First-principles data

ordered Sn0.25Si0.25Ge0.5 (Cm, No. 8), neutral Sn_{Si} (site 2 of 4), 32-atom supercell by HSE06 => mean outward NN displacement Δr around the defect 0.156 Å, maximum atomic displacement in the host lattice 0.215 Å
SrIrCuZn (R3m), neutral Sr vacancy, 32-atom cell by r2SCAN => mean outward NN displacement Δr around the defect -0.022 Å, maximum atomic displacement in the host lattice 0.507 Å
Hf3MnN (Cmcm), neutral N vacancy, 30-atom cell by r2SCAN => mean outward NN displacement Δr around the defect 0.052 Å, maximum atomic displacement in the host lattice 0.073 Å
ordered NbW0.5Mo1.5 (Cmmm, No. 65), neutral V_{W}, 36-atom supercell by r2SCAN => mean outward NN displacement Δr around the defect -0.023 Å, maximum atomic displacement in the host lattice 0.044 Å
ZnC (P-3m1), neutral C vacancy, 36-atom cell by r²SCAN+D3(BJ) => mean outward NN displacement Δr around the defect 0.110 Å, maximum atomic displacement in the host lattice 1.861 Å
BaSnO3 (P4/mmm), neutral O vacancy (site 1 of 2), under -3% of biaxial strain in the (001) plane, 30-atom cell by PBEsol => mean outward NN displacement Δr around the defect -0.171 Å, maximum atomic displacement in the host lattice 0.225 Å
V6MoFe (Pm-3, No. 200), neutral vanadium-on-Fe antisite, 32-atom supercell by r2SCAN => mean outward NN displacement Δr around the defect 0.047 Å, maximum atomic displacement in the host lattice 0.048 Å
IrNiCu2Al4 (Cmm2), neutral Ni vacancy, 32-atom cell by r2SCAN => mean outward NN displacement Δr around the defect 0.003 Å, maximum atomic displacement in the host lattice 0.099 Å